Relaxed structures from a DFT study of interstitial Cu at the Al core of the 30° Shockley partial in AlSb (F-43m)

They can include metastable forms and reference structures, such as a clean host or a free molecule. Learned potentials proposed many of the starting structures, and made any amorphous part.

The defect in the dipole's cell (Al288CuSb288, charge +1), relaxed in r2SCAN:
577
Lattice="23.3494 -21.4254 1.0394 22.1577 21.4254 -0.9375 0 0 17.4789" pbc="T T T"
Sb 13.608 10.248 -0.385
Al 16.15 11.129 -0.257
Al 31.289 11.145 -0.328
Sb 18.727 6.686 -0.202
Sb 26.308 6.67 -0.163
Al 21.255 7.567 -0.166
Al 28.82 7.56 -0.221
Sb 21.225 10.242 -0.186
Sb 28.787 10.231 -0.233
Al 23.749 11.127 -0.18
Sb 16.179 13.812 -0.234
Al 18.719 14.698 -0.157
Al 26.267 14.693 -0.178
Sb 23.873 3.107 -0.071
Al 18.799 4.014 -0.127
Al 26.385 3.999 -0.094
Sb 23.749 13.803 -0.146
Sb 18.787 17.376 -0.071
Sb 26.292 17.368 -0.098
Al 21.326 18.285 -0.042
Sb 14.117 -0.486 0.144
Sb 21.505 -0.449 0.081
Al 24.02 0.437 0.075
Al 16.573 0.458 0.058
Sb 19.135 -4.01 0.228
Al 21.65 -3.12 0.199
Al 14.14 -3.167 0.304
Al 29.267 -3.123 0.282
Sb 31.907 -7.565 0.439
Sb 34.46 -3.912 0.449
Al 11.682 -6.864 0.501
Al 34.438 -6.621 0.545
Sb 11.71 -4.235 0.511
Sb 9.132 -7.627 0.644
Al 6.638 -3.149 0.772
Al 37.025 -3.069 0.904
Sb 6.687 -0.456 0.929
Al 4.236 0.487 1.037
Sb 44.897 -0.46 1.153
Al 42.404 0.455 1.209
Sb 37.203 -0.404 1.325
Sb 4.601 3.143 1.318
Al 7.171 4.011 1.397
Sb 7.233 6.691 1.501
Al 37.581 4.094 1.605
Sb 37.621 6.753 1.65
Al 9.785 7.545 1.711
Sb 12.438 3.073 1.833
Sb 35.073 3.273 1.806
Al 32.582 7.633 1.808
Sb 32.565 10.29 1.833
Al 12.339 11.168 1.775
Sb 14.909 6.681 1.879
Sb 17.426 10.246 1.941
Sb 10.43 -0.667 1.998
Al 14.966 4.004 1.962
Al 30.157 4.011 2.029
Sb 22.522 6.675 2.028
Sb 30.094 6.685 1.956
Al 17.444 7.569 1.969
Al 25.041 7.562 2.018
Sb 25.008 10.234 2.002
Al 19.959 11.131 1.998
Al 27.525 11.12 1.958
Sb 19.973 13.808 2.031
Sb 27.515 13.791 1.989
Sb 20.075 3.117 2.081
Sb 27.659 3.108 2.097
Al 22.595 4.003 2.097
Al 22.501 14.7 2.05
Sb 22.554 17.377 2.138
Al 25.078 18.284 2.116
Sb 32.752 -0.451 2.214
Al 27.856 0.44 2.243
Sb 25.337 -0.453 2.259
Sb 17.733 -0.447 2.303
Al 12.817 0.447 2.26
Al 20.24 0.449 2.259
Sb 20.398 -18.292 2.382
Al 22.918 -17.386 2.351
Sb 22.989 -14.711 2.439
Sb 22.935 -4.009 2.391
Al 17.878 -3.12 2.413
Al 25.457 -3.125 2.404
Al 17.974 -13.795 2.502
Al 25.517 -13.821 2.454
Sb 17.977 -11.126 2.533
Sb 25.544 -11.144 2.489
Al 28.076 -10.261 2.54
Al 20.495 -10.242 2.487
Sb 20.472 -7.569 2.472
Sb 28.07 -7.582 2.515
Al 22.993 -6.683 2.46
Sb 15.377 -4.027 2.504
Sb 30.565 -4.015 2.506
Al 15.42 -6.701 2.553
Al 30.602 -6.694 2.599
Al 10.395 -3.281 2.622
Al 33.089 -3.087 2.571
Al 35.081 0.729 2.577
Sb 33.161 -11.182 2.702
Al 12.934 -10.28 2.675
Sb 12.919 -7.619 2.712
Sb 35.712 -7.556 2.759
Al 7.868 -6.753 2.843
Sb 7.881 -4.089 2.906
Al 38.263 -6.705 2.98
Al 8.152 0.458 3.001
Sb 38.325 -4.024 3.06
Al 40.887 -3.143 3.161
Sb 3.075 -0.459 3.234
Al 0.584 0.461 3.292
Sb 41.163 -0.473 3.374
Al 38.676 0.412 3.451
Sb 8.496 3.083 3.566
Sb 38.806 3.11 3.734
Al 11.074 3.909 3.95
Sb 11.07 6.612 3.925
Al 36.372 7.627 3.856
Al 33.881 4.21 4.003
Sb 33.833 6.842 3.998
Al 13.605 7.549 4.039
Sb 13.608 10.244 3.982
Al 31.303 11.146 4.039
Al 28.824 7.577 4.139
Sb 28.792 10.247 4.132
Al 16.147 11.133 4.115
Sb 16.17 13.817 4.14
Sb 16.254 3.114 4.189
Sb 31.443 3.143 4.215
Al 18.789 4.003 4.247
Sb 18.721 6.677 4.17
Sb 26.314 6.678 4.201
Al 21.25 7.563 4.205
Sb 21.226 10.239 4.185
Al 23.751 11.129 4.191
Sb 23.761 13.806 4.223
Al 18.71 14.698 4.219
Al 26.283 14.7 4.191
Sb 23.872 3.112 4.291
Al 26.38 4.005 4.266
Sb 18.767 17.376 4.312
Sb 26.336 17.379 4.27
Al 21.304 18.282 4.336
Sb 21.54 -0.451 4.431
Al 24.043 0.442 4.417
Sb 24.16 -18.287 4.532
Sb 29.104 -0.446 4.485
Al 16.408 0.451 4.455
Al 31.61 0.471 4.455
Al 19.15 -17.389 4.586
Al 26.697 -17.384 4.551
Sb 26.776 -14.708 4.643
Al 21.733 -13.815 4.633
Sb 19.152 -4.014 4.594
Sb 26.744 -4.013 4.611
Al 21.662 -3.121 4.565
Sb 13.878 -0.468 4.569
Sb 19.214 -14.711 4.668
Al 29.316 -13.825 4.716
Sb 21.751 -11.138 4.669
Sb 29.355 -11.142 4.739
Al 16.722 -10.245 4.73
Al 24.276 -10.249 4.67
Sb 16.698 -7.577 4.722
Sb 24.262 -7.573 4.653
Al 19.21 -6.685 4.659
Al 26.792 -6.69 4.686
Al 14.097 -3.137 4.678
Al 29.272 -3.119 4.662
Sb 14.215 -11.147 4.827
Sb 31.914 -7.56 4.807
Sb 34.481 -3.907 4.815
Al 31.896 -10.258 4.862
Al 11.622 -6.69 4.879
Al 34.446 -6.619 4.911
Sb 11.588 -3.994 4.894
Sb 9.126 -7.612 5.013
Al 6.704 -3.154 5.138
Al 37.07 -3.109 5.247
Sb 6.968 -0.472 5.244
Al 35.204 0.761 5.185
Al 4.439 0.456 5.375
Sb 44.818 -0.461 5.553
Al 42.324 0.455 5.62
Sb 37.479 -0.481 5.665
Sb 4.633 3.128 5.679
Al 7.191 4.001 5.747
Al 37.62 4.101 5.941
Sb 7.244 6.683 5.858
Sb 37.633 6.758 6.018
Sb 35.129 3.259 6.128
Al 9.791 7.542 6.074
Al 12.34 11.163 6.142
Sb 12.397 3.048 6.226
Al 32.573 7.641 6.208
Sb 32.562 10.296 6.217
Al 14.943 3.979 6.341
Sb 14.896 6.663 6.253
Sb 30.081 6.7 6.322
Al 17.435 7.558 6.339
Sb 17.422 10.238 6.309
Al 27.524 11.116 6.329
Sb 20.08 3.117 6.448
Al 30.128 4.03 6.363
Sb 22.524 6.675 6.396
Al 25.043 7.56 6.384
Sb 25.007 10.232 6.371
Al 19.957 11.125 6.367
Sb 19.976 13.802 6.398
Sb 27.511 13.784 6.366
Al 22.505 14.698 6.416
Sb 27.635 3.113 6.458
Al 22.599 4.003 6.464
Sb 22.562 17.375 6.497
Al 25.087 18.288 6.471
Sb 17.762 -0.453 6.604
Sb 25.275 -0.46 6.631
Al 20.262 0.449 6.591
Al 27.77 0.442 6.61
Al 22.907 -17.385 6.727
Sb 33.165 -0.371 6.683
Sb 20.382 -18.292 6.759
Sb 22.984 -14.709 6.812
Al 25.512 -13.812 6.826
Sb 20.469 -7.569 6.848
Al 22.989 -6.686 6.832
Sb 15.379 -4.034 6.845
Sb 22.927 -4.013 6.765
Al 17.88 -3.124 6.766
Al 25.447 -3.129 6.773
Al 12.665 0.43 6.812
Al 17.984 -13.791 6.868
Sb 17.979 -11.123 6.908
Sb 25.546 -11.134 6.858
Al 20.496 -10.241 6.86
Al 28.081 -10.25 6.912
Sb 28.085 -7.567 6.884
Al 15.425 -6.706 6.908
Sb 30.607 -3.982 6.873
Al 12.932 -10.282 7.009
Sb 12.922 -7.623 7.006
Al 30.622 -6.672 6.967
Al 33.149 -3.063 6.953
Sb 33.163 -11.186 7.069
Sb 35.708 -7.564 7.128
Al 7.863 -6.763 7.223
Al 10.37 -3.277 7.197
Sb 7.86 -4.103 7.314
Al 38.255 -6.707 7.361
Sb 38.303 -4.024 7.456
Al 40.864 -3.14 7.546
Sb 3.116 -0.452 7.529
Al 0.617 0.46 7.613
Al 7.998 0.486 7.559
Sb 10.367 -0.66 7.815
Sb 41.069 -0.462 7.807
Al 38.582 0.49 7.898
Sb 8.459 3.113 7.958
Sb 38.79 3.157 8.121
Al 36.359 7.629 8.217
Al 11.052 3.924 8.333
Al 33.847 4.072 8.328
Sb 11.062 6.623 8.299
Sb 33.849 6.739 8.353
Al 13.601 7.551 8.41
Sb 13.608 10.245 8.352
Al 31.288 11.146 8.413
Sb 18.727 6.685 8.538
Al 28.814 7.567 8.515
Sb 28.784 10.235 8.506
Al 16.15 11.128 8.484
Sb 16.178 13.811 8.507
Sb 16.275 3.114 8.555
Sb 31.375 3.154 8.554
Al 18.798 4.014 8.613
Al 26.375 4.004 8.639
Sb 26.303 6.674 8.574
Al 21.255 7.566 8.574
Sb 21.225 10.24 8.556
Al 23.749 11.126 8.561
Sb 23.75 13.801 8.595
Al 18.718 14.696 8.584
Al 26.268 14.691 8.563
Sb 26.294 17.366 8.643
Al 31.58 0.5 8.696
Sb 23.866 3.108 8.664
Sb 18.785 17.374 8.672
Al 21.325 18.282 8.7
Sb 21.493 -0.45 8.813
Sb 29.089 -0.458 8.772
Al 24.004 0.438 8.8
Al 16.573 0.458 8.797
Sb 24.169 -18.289 8.894
Al 26.707 -17.389 8.908
Al 21.647 -3.121 8.935
Sb 14.117 -0.486 8.883
Al 19.153 -17.384 8.966
Sb 19.211 -14.709 9.042
Sb 26.778 -14.713 9.004
Al 21.731 -13.816 9.006
Sb 21.752 -11.14 9.039
Al 24.276 -10.251 9.041
Sb 24.263 -7.575 9.022
Al 19.195 -6.685 9.03
Sb 19.133 -4.011 8.966
Sb 26.741 -4.016 8.974
Al 14.14 -3.167 9.044
Al 29.27 -3.127 9.016
Al 29.321 -13.84 9.078
Sb 29.352 -11.155 9.106
Al 16.706 -10.248 9.1
Sb 16.679 -7.577 9.095
Al 26.792 -6.692 9.053
Cu 34.445 0.227 9.114
Sb 14.187 -11.129 9.195
Al 31.891 -10.272 9.23
Sb 31.901 -7.577 9.179
Al 11.682 -6.863 9.241
Sb 34.458 -3.958 9.197
Al 34.436 -6.659 9.288
Sb 11.71 -4.234 9.25
Sb 9.132 -7.626 9.384
Al 6.639 -3.149 9.513
Al 37.006 -3.098 9.626
Sb 6.692 -0.456 9.673
Al 4.242 0.486 9.784
Sb 44.888 -0.463 9.903
Sb 37.033 -0.401 9.933
Al 42.392 0.451 9.963
Sb 4.604 3.142 10.06
Al 7.173 4.01 10.138
Sb 7.233 6.689 10.241
Al 37.568 4.088 10.331
Sb 37.607 6.747 10.384
Sb 35.05 3.252 10.527
Al 9.785 7.542 10.451
Al 32.579 7.628 10.545
Al 12.341 11.157 10.516
Sb 12.438 3.073 10.573
Sb 14.909 6.681 10.619
Sb 32.564 10.286 10.572
Sb 10.434 -0.668 10.74
Al 14.967 4.004 10.703
Sb 30.087 6.691 10.691
Al 17.444 7.568 10.71
Sb 17.426 10.246 10.682
Sb 25.008 10.233 10.743
Al 19.959 11.13 10.738
Al 27.524 11.12 10.699
Sb 27.516 13.79 10.73
Sb 20.074 3.116 10.821
Sb 27.642 3.11 10.828
Al 22.595 4.002 10.837
Al 30.137 4.02 10.763
Sb 22.522 6.674 10.768
Al 25.041 7.561 10.759
Sb 19.973 13.807 10.772
Al 22.502 14.698 10.791
Sb 32.649 -0.518 10.948
Sb 22.555 17.375 10.879
Al 25.079 18.282 10.856
Sb 25.305 -0.458 10.982
Sb 17.733 -0.448 11.042
Al 12.82 0.448 11.001
Al 20.24 0.449 10.998
Al 27.813 0.44 10.952
Sb 20.398 -18.296 11.126
Al 22.919 -17.388 11.094
Sb 22.929 -4.014 11.128
Al 25.45 -3.129 11.138
Sb 22.986 -14.713 11.18
Al 17.966 -13.802 11.239
Al 25.515 -13.825 11.195
Sb 25.54 -11.148 11.229
Al 20.49 -10.247 11.226
Sb 20.468 -7.574 11.211
Al 22.988 -6.687 11.198
Sb 15.376 -4.028 11.244
Sb 30.549 -4.031 11.248
Al 17.878 -3.12 11.152
Sb 17.971 -11.133 11.272
Al 28.072 -10.268 11.28
Sb 28.062 -7.59 11.254
Al 15.419 -6.703 11.292
Al 30.595 -6.71 11.341
Al 33.087 -3.15 11.319
Sb 33.161 -11.187 11.442
Al 12.932 -10.282 11.414
Al 10.397 -3.282 11.362
Sb 12.919 -7.621 11.451
Sb 35.713 -7.572 11.504
Al 34.991 0.751 11.493
Al 7.869 -6.753 11.583
Sb 7.882 -4.09 11.647
Al 38.257 -6.701 11.716
Al 8.157 0.458 11.743
Sb 38.313 -4.014 11.795
Al 40.874 -3.137 11.895
Sb 3.072 -0.461 11.976
Al 0.58 0.459 12.034
Sb 41.055 -0.456 12.087
Al 38.541 0.439 12.155
Sb 8.498 3.083 12.306
Sb 38.778 3.118 12.47
Al 36.364 7.619 12.595
Al 11.076 3.909 12.69
Al 33.853 4.19 12.74
Sb 11.071 6.613 12.666
Sb 33.825 6.826 12.734
Sb 13.609 10.243 12.726
Al 13.607 7.548 12.781
Al 31.304 11.144 12.779
Sb 16.255 3.114 12.929
Sb 31.412 3.132 12.938
Sb 18.721 6.677 12.91
Sb 26.314 6.675 12.941
Al 21.251 7.562 12.947
Al 28.824 7.575 12.883
Sb 21.226 10.238 12.925
Sb 28.792 10.245 12.874
Al 16.146 11.139 12.853
Al 23.751 11.127 12.932
Sb 16.166 13.826 12.877
Al 26.283 14.699 12.932
Sb 23.871 3.11 13.031
Al 18.79 4.002 12.988
Al 26.379 4.003 13.009
Sb 23.762 13.805 12.964
Al 18.707 14.705 12.955
Sb 18.761 17.384 13.045
Sb 26.337 17.378 13.01
Al 21.299 18.285 13.071
Sb 21.539 -0.452 13.172
Sb 29.017 -0.464 13.186
Al 24.042 0.441 13.158
Al 16.411 0.451 13.197
Al 31.498 0.456 13.173
Sb 24.16 -18.289 13.273
Al 19.138 -17.396 13.321
Al 26.697 -17.386 13.292
Sb 19.15 -4.016 13.333
Sb 26.726 -4.024 13.348
Al 21.66 -3.123 13.304
Sb 13.881 -0.468 13.31
Sb 19.203 -14.718 13.407
Sb 26.775 -14.71 13.383
Al 21.724 -13.821 13.372
Sb 21.744 -11.144 13.408
Al 24.269 -10.256 13.409
Sb 24.253 -7.58 13.392
Al 19.208 -6.688 13.398
Al 26.782 -6.7 13.425
Al 14.098 -3.137 13.418
Al 29.251 -3.13 13.4
Al 29.315 -13.828 13.456
Sb 29.353 -11.146 13.479
Al 16.718 -10.25 13.469
Sb 16.696 -7.581 13.461
Sb 31.909 -7.568 13.55
Sb 14.211 -11.153 13.565
Al 31.894 -10.264 13.602
Al 11.623 -6.691 13.619
Sb 11.589 -3.995 13.634
Sb 34.479 -3.929 13.562
Al 34.445 -6.638 13.654
Sb 9.127 -7.614 13.753
Al 6.705 -3.155 13.878
Al 37.061 -3.115 13.993
Sb 6.969 -0.472 13.983
Al 4.44 0.455 14.113
Al 35.091 0.708 14.106
Sb 44.779 -0.456 14.277
Al 42.273 0.456 14.336
Sb 37.423 -0.479 14.408
Sb 4.634 3.127 14.419
Al 7.192 4.002 14.487
Sb 7.244 6.684 14.598
Al 37.601 4.096 14.688
Sb 37.623 6.753 14.76
Al 9.791 7.543 14.814
Sb 35.107 3.255 14.871
Al 32.574 7.636 14.95
Al 12.339 11.166 14.885
Sb 12.398 3.048 14.966
Sb 14.896 6.663 14.994
Sb 17.422 10.241 15.047
Sb 32.563 10.292 14.955
Al 14.944 3.979 15.082
Al 30.134 4.02 15.113
Sb 22.526 6.673 15.137
Sb 30.083 6.692 15.062
Al 17.435 7.56 15.078
Al 25.046 7.557 15.127
Sb 25.008 10.23 15.112
Al 19.956 11.128 15.104
Al 27.525 11.113 15.07
Sb 19.974 13.806 15.133
Sb 27.511 13.783 15.106
Sb 20.083 3.116 15.189
Sb 27.639 3.108 15.2
Al 22.603 4.001 15.208
Al 22.503 14.701 15.153
Sb 22.56 17.378 15.232
Al 25.084 18.289 15.208
Sb 17.767 -0.453 15.346
Sb 32.941 -0.405 15.291
Al 20.269 0.448 15.336
Sb 25.272 -0.463 15.376
Al 27.768 0.438 15.359
Sb 20.369 -18.295 15.494
Al 22.898 -17.388 15.463
Sb 22.978 -14.712 15.549
Sb 22.923 -4.016 15.505
Al 17.881 -3.125 15.507
Al 25.443 -3.132 15.515
Al 17.976 -13.796 15.609
Al 25.507 -13.816 15.565
Sb 17.975 -11.128 15.647
Sb 25.541 -11.139 15.598
Al 20.492 -10.244 15.599
Sb 20.466 -7.572 15.588
Sb 28.075 -7.576 15.623
Al 15.425 -6.707 15.647
Al 22.986 -6.689 15.572
Sb 15.38 -4.034 15.585
Sb 30.581 -3.998 15.611
Al 12.665 0.43 15.552
Al 12.932 -10.286 15.75
Al 28.075 -10.257 15.652
Sb 12.922 -7.626 15.746
Al 30.61 -6.684 15.708
Al 33.112 -3.067 15.668
Sb 33.163 -11.185 15.81
Sb 35.708 -7.561 15.875
Al 10.37 -3.277 15.937
Al 7.864 -6.764 15.962
Al 38.254 -6.7 16.102
Sb 7.86 -4.104 16.053
Sb 38.302 -4.016 16.203
Al 40.863 -3.133 16.284
Sb 3.106 -0.45 16.26
Al 0.604 0.462 16.334
Al 7.998 0.486 16.298
Sb 41.052 -0.455 16.54
Sb 10.367 -0.66 16.553
Al 38.557 0.488 16.663
Sb 8.459 3.114 16.698
Sb 38.783 3.158 16.861
Sb 11.062 6.624 17.039
Al 36.361 7.628 16.965
Al 11.052 3.925 17.072
Al 33.856 4.076 17.093
Sb 33.85 6.742 17.096
Al 13.601 7.553 17.15
Sb 16.276 3.114 17.295
Sb 31.388 3.139 17.3
Al 31.594 0.481 17.444
Sb 29.098 -0.454 17.525
Sb 24.165 -18.289 17.628
Al 26.704 -17.388 17.645
Al 19.144 -17.384 17.703
Sb 26.778 -14.712 17.742
Al 21.73 -13.816 17.745
Sb 26.74 -4.016 17.715
Sb 19.21 -14.708 17.781
Al 29.321 -13.837 17.817
Sb 29.355 -11.151 17.845
Sb 21.752 -11.14 17.778
Al 24.276 -10.251 17.781
Al 16.707 -10.247 17.84
Sb 16.68 -7.576 17.835
Sb 24.263 -7.576 17.762
Al 19.196 -6.683 17.771
Al 26.791 -6.692 17.793
Sb 14.189 -11.129 17.936
Al 31.894 -10.262 17.97
